{"formula": "InAlSb2", "sg": "P-4m2", "xc": "PBEsol", "a [Å]": 4.484, "lattice constant c [Å]": 6.332}
{"formula": "TaSi3C4", "sg": "No. 156", "xc": "PBEsol", "a [Å]": 3.145, "lattice constant c [Å]": 10.54, "D_calc [g/cc]": 5.761, "mean distance to the closest neighbouring atom [Å]": 1.916, "closest atom–atom distance [Å]": 1.886}
{"formula": "HfSSe", "sg": "No. 156", "case": "Hf-site Ga, under +1% of biaxial strain in the (0001) plane, 11.1% Ga", "xc": "PBE+D3(BJ)", "a [Å]": 3.692, "lattice constant c [Å]": 5.840, "⟨dNN⟩ (dopant site, 6-fold coordination) [Å]": 2.580, "relative change in mean atomic volume [%]": -1.028}
{"formula": "YScSi2O7", "sg": "No. 12", "xc": "r²SCAN", "a [Å]": 10.37, "b-axis length [Å]": 8.662, "lattice constant c [Å]": 6.724}
{"formula": "BiSb3Te6", "sg": "Cm", "xc": "PBE+D3(BJ)", "a [Å]": 15.33, "b-axis length [Å]": 4.263, "lattice constant c [Å]": 9.619, "D_calc [g/cc]": 7.098, "mean distance to the closest neighbouring atom [Å]": 2.920, "conventional unit-cell parameter β [degrees]": 94.32}
{"formula": "NbWMo2Se8", "sg": "No. 187", "xc": "r²SCAN+rVV10", "a [Å]": 3.346, "lattice constant c [Å]": 26.09}
{"formula": "ZrPtGe2", "sg": "Pmn21", "xc": "PBE", "a [Å]": 4.111, "b-axis length [Å]": 6.286, "lattice constant c [Å]": 5.614, "D_calc [g/cc]": 9.882, "mean distance to the closest neighbouring atom [Å]": 2.613, "closest atom–atom distance [Å]": 2.554}
{"formula": "Si2CGe", "sg": "P1", "case": "As substituting for Ge (site 3 of 3), 1 in 6", "xc": "PBEsol", "a [Å]": 3.390, "b-axis length [Å]": 5.985, "lattice constant c [Å]": 9.508, "⟨dNN⟩ (dopant site, 4-fold coordination) [Å]": 2.384, "relative change in mean atomic volume [%]": -0.229}
{"formula": "InAl2AsSb2", "sg": "I-4m2", "xc": "LDA", "a [Å]": 4.304, "lattice constant c [Å]": 18.16}
{"formula": "WSiC2", "sg": "No. 156", "xc": "PBEsol", "a [Å]": 3.083, "lattice constant c [Å]": 11.10}
{"formula": "InGa3Se3S", "sg": "No. 156", "case": "In-site Si, 1 in 4", "xc": "PBE+D3(BJ)", "a [Å]": 3.771, "lattice constant c [Å]": 15.86, "⟨dNN⟩ (dopant site, 4-fold coordination) [Å]": 2.382, "relative change in mean atomic volume [%]": -1.911}
{"formula": "PZT 50/50", "sg": "No. 107", "case": "Pb-site Al, 1 in 8", "xc": "PBE", "a [Å]": 5.725, "lattice constant c [Å]": 8.612, "⟨dNN⟩ (dopant site, 4-fold coordination) [Å]": 1.826, "relative change in mean atomic volume [%]": -1.005}